Simulation summary

| Formula | System | Functional | Remark | Activation barrier from reactants adsorbed at infinite separation [eV] |
|---|---|---|---|---|
| reaction cymene* + O* → cyclo[C(CH(CH3)2)CHCHC(CH2)CHCH]* + OH* on Ru(0001) | cymene: p-cymene | rev-vdW-DF2 | this method missed its lab check | 1.27 |
| the reaction MoO(OH)* + H* → MoO* + H2O* on Si-terminated Mo5Si3(110) | - | rev-vdW-DF2 | this method missed its lab check; the saddle is only one stage's, and another may be higher; a lower path, on which other bonds change too, may exist; DFT didn't follow the whole path | 1.87 |
| surface reaction C2H2(ads) + O(ads) → CHC(ads) + OH(ads) on W(110) | - | rev-vdW-DF2 | this method missed its lab check | 1.89 |
| step in which adsorbed Al(CH3)2Cl2 and adsorbed Ti(CH3)Cl2 react to give adsorbed Ti(CH3)2Cl2 and adsorbed Al(CH3)Cl2 on Al-terminated Al3Ti(110) | - | r2SCAN+rVV10//rev-vdW-DF2 | the same calculation in rev-vdW-DF2 missed its lab check; may include the slab's own magnetism; close to its periodic image, so may depend on the cell's size; only an estimate, as no saddle converged | 0.83 |